Calculated properties

[LAK on r2SCAN geometries] non-crystalline In–Ga–Zn oxide with [In]:[Ga]:[Zn] = 1:1:2, In atom (neighbours O at 2.09, 2.10, 2.13, 2.25, 2.33 and 2.56 Å; nearest metal Zn at 3.21 Å; 3.46 Å from the defect) at interstitial H (charge 0; as H on metal; nearest metals Zn at 1.6 Å, Zn at 2.1 Å, Zn at 2.8 Å, Zn at 3.2 Å and In at 3.3 Å) (remark: a learned potential made the glass; the structure isn't a minimum in HSE06; this form is never the stable one in HSE06): net s spin on the atom (in its PAW sphere) = -0.001 electrons, net p spin on the atom (in its PAW sphere) = -0.001 electrons, net d spin on the atom (in its PAW sphere) = 0.000 electrons
[r²SCAN] low-density amorphous structure of InGaZnO4 at 5.24 grams per cubic centimetre, O atom (bonded to 1 In, 1 Ga and 1 Zn; 3.54 Å from the defect) at interstitial H (charge -1; as a hydroxyl; nearest metals Zn at 2.4 Å, In at 2.7 Å, Zn at 2.8 Å, In at 2.9 Å and In at 2.9 Å) (remark: such values missed their lab check; a learned potential made the glass; it may ionize in a larger cell; metals trap two of the electrons, and in HSE06 such forms are almost never as stable as charge +1): quadrupole coupling C_Q of ¹⁷O = 5.38 MHz, field-gradient asymmetry η = 0.87
[transition-state theory on rev-vdW-DF2//r2SCAN+rVV10 (no better than guessing on published processes)] bare Ru(0001) versus amorphous SiO2 with 4.1 OH per nm², initial uptake of MoCl5 after the inhibitor trimethoxy(propyl)silane (100 Pa; a layer with a one-molecule gap in each cell wherever it stays), precursor at 10 Pa (remark: this method missed its lab check on sticking probabilities; first steps on ideal surfaces, not a film's selectivity; one patch of a glass that a learned potential made; the slab has a lower form; this approach missed its lab check on selectivity; uptake on Ru(0001) may be too high; uptake on SiO2 may be too low): log10 of the uptake rate on Ru(0001) over that on SiO2 (250 °C) = 2.0, log10 of the uptake rate on Ru(0001) over that on SiO2 (400 °C) = 2.5, log10 of the uptake rate on Ru(0001) over that on SiO2 (550 °C) = 2.8
[transition-state theory on r2SCAN+rVV10] amorphous Ta2O5 with 4.7 OH per nm², reaction O-H* + Ru(EtCp)2 → O-Ru(EtCp)* + EtCpH (Ru(EtCp)2 = bis(ethylcyclopentadienyl)ruthenium) at a full inhibitor layer of trimethoxy(propyl)silane (bound by Si(nPr)(OMe)3 + H* → SiC5H13O2* + CH4O; 1.6 per nm²), 1.27 nm² cell, gas at 10 Pa (remark: not checked against measurements; one patch of a glass that a learned potential made; the separated products may be too high; the slab has a lower form; with estimated vibrations): Arrhenius activation energy of desorption of the gaseous product (250 °C) = 0.77 eV, log10 of the prefactor of desorption of the gaseous product in s⁻¹ (250 °C) = 19.6, log10 of the rate constant of desorption of the gaseous product in s⁻¹ (250 °C) = 12.2
[HSE06-D3(BJ)//r2SCAN+rVV10] amorphous SiO2 with 4.1 OH per nm², reaction MoF6 → MoF5* + F* at a full inhibitor layer of bis(dimethylamino)dimethylsilane (bound by SiMe2(NMe2)2 + H* → SiC4H12N* + C2H7N; 2.1 per nm²), less one molecule per cell,, 1.45 nm² cell (remark: not checked against measurements; one patch of a glass that a learned potential made; the reference layer relaxed to a lower form; the slab has a lower form): transition-state energy (relative to the separated reactants) = 1.49 eV
[B2GP-PLYP-D3(BJ)//ωB97X-D3(BJ)] gas-phase dissociation Si(OH)3(OMe) → Si(OH)3 + OCH3 (remark: not checked against measurements): bond dissociation energy at 0 K = 5.30 eV
[scalar-relativistic PBE0] Br + Xe system (two neutral atoms in free space), different orbitals for different spins, lowest state found (remark: unlike r2SCAN's): net number of unpaired spins (0.5 Å apart) = 3
[r²SCAN] Co at the Σ3 (111)[1-10] STGB in bcc W, interstitial solute, 1.44×10¹⁴ atoms/cm²: shortest Co-W distance = 2.26 Å, Bader charge of the Co solute = -0.69 e, expansion normal to the boundary, relative to the clean one = 0.14 Å